DFT results

compound; system; theory; result
[VF2(H2O)4]⁰(aq); octahedral, quartet; ωB97M-V/SMD//B3LYP-D4 with no outer waters; "HOMO level -6.587 eV; lowest unoccupied MO energy (orbital may be spatially diffuse) 0.538 eV; implicit solvation energy -250.5 kJ mol⁻¹; molecular electric dipole moment 16.13 D"
[YF2(H2O)6]⁺ in aqueous solution; dodecahedral, singlet; ωB97M-V/SMD//B3LYP-D4 with no outer waters; "HOMO level -11.862 eV; lowest unoccupied MO energy (orbital may be spatially diffuse) 0.407 eV; implicit solvation energy -444.6 kJ mol⁻¹; dipole moment μ about the centre of mass 15.08 D"
[Ni(C2H5O7P2)(H2O)4]⁻(aq); "octahedral, triplet, ligand bound by 2 phosphoryl O, protonated at alcohol O and phosphoryl O; ligand, in any protonation state: 1-hydroxyethane-1,1-diphosphonate"; ωB97M-V/SMD//B3LYP-D4 with no outer waters; "HOMO level -9.275 eV; lowest unoccupied MO energy (orbital may be spatially diffuse) 0.644 eV; implicit solvation energy -464.0 kJ mol⁻¹; dipole moment μ about the centre of mass 21.34 D"
aqueous [Al(H2O)6]³⁺; octahedral, singlet; ωB97M-V/SMD//B3LYP-D4 with no outer waters; "HOMO level -13.354 eV; lowest unoccupied MO energy (orbital may be spatially diffuse) 0.156 eV; implicit solvation energy -1971.8 kJ mol⁻¹; dipole moment μ about the centre of mass 2.11 D"
aqueous [Ni(OH)4]²⁻; distorted tetrahedral, triplet; ωB97M-V/SMD//B3LYP-D4 with no outer waters; "HOMO level -8.467 eV; lowest unoccupied MO energy (orbital may be spatially diffuse) 0.960 eV; implicit solvation energy -965.2 kJ mol⁻¹; dipole moment μ about the centre of mass 4.89 D"
aqueous CHO2⁻; "singlet; ligand, in any protonation state: formate"; ωB97M-V/SMD//B3LYP-D4 with no outer waters; "HOMO level -9.673 eV; lowest unoccupied MO energy (orbital may be spatially diffuse) 1.346 eV; implicit solvation energy -293.4 kJ mol⁻¹; dipole moment μ about the centre of mass 2.60 D"
aqueous-phase C2H6O2; "singlet, protonated at alcohol O ×2; ligand, in any protonation state: ethylene glycol"; ωB97M-V/SMD//B3LYP-D4 with no outer waters; "HOMO level -10.149 eV; lowest unoccupied MO energy (orbital may be spatially diffuse) 1.141 eV; implicit solvation energy -40.4 kJ mol⁻¹; molecular electric dipole moment 3.26 D"
aqueous [Ca(HPO4)(H2O)7]; "dodecahedral, singlet, ligand bound by 1 phosphoryl O, protonated at phosphoryl O; ligand, in any protonation state: phosphate"; ωB97M-V/SMD//B3LYP-D4 with no outer waters; "HOMO level -9.620 eV; lowest unoccupied MO energy (orbital may be spatially diffuse) 0.464 eV; implicit solvation energy -297.4 kJ mol⁻¹; molecular electric dipole moment 25.33 D"